DFT results

[MS-B86bl] Ga4N2AsSb [No. 115]: ΔEf = 0.1 eV atom⁻¹